First-principles data

1. reaction Ru(chd)(CO)3* → Ru(CO)3* + chd* on Ru(0001) precovered with 10.1 H per nm², 1.59 nm² cell, chd: 1,3-cyclohexadiene: RPBE//rev-vdW-DF2 (remark: the barrier may be too high, as the path starts above the reactants' lowest state; the search may have missed a lower arrangement of the layer; only an estimate, as no saddle converged; the clean surface's value is doubtful) ΔETS relative to the clean surface (gas-phase reference for both) 0.55 eV
2. HNEtMe adsorbed on α-cristobalite SiO2(101) with 2.4 OSiMe3 and 2.4 OH per nm², coverage 0.61 per nm², intact: RPBE-D3//r2SCAN+rVV10 (remark: not checked against measurements; distant slab atoms move, so it may depend on the cell's size; one of several forms of this termination) adsorption energy (negative if bound) -0.71 eV
3. intermediate structure along the reaction coordinate for gas-phase NH3 addition to MoO2Cl2 yielding Mo(NH2O)(OH)Cl2, singlet, whose only reacting bonds are the old H-N and the new N-O: ωB97X-D3(BJ) entropy minus the summed entropies of the isolated reactants, all at 1 bar and 298 K -132.2 J/(mol K), internuclear distance R(Cl–H) of the additional bond between the two reactant fragments 2.01 angstrom, Mayer bond order of the additional Cl–H bond between the two reactants 0.20, Σq_Hirshfeld (atoms of reactant 1) -0.55 e
4. water-induced Ge–H bond rupture in Ge(SiH3)F2–H, a cluster model for SiGe, in aqueous solution, 3 further explicit waters, in pure water, associative path: LC-ωPBE-D3(BJ)/SMD//B3LYP-D4 (remark: this method missed its lab check; the change with temperature is unreliable; ωB97M-V's barriers for Ge and SiGe are far above those from measured etch rates) log10 of the Eyring rate constant per bond (s⁻¹) in pure water at 80 °C -6.4, log10 of the Eyring rate constant per bond (s⁻¹) in pure water at 160 °C -4.3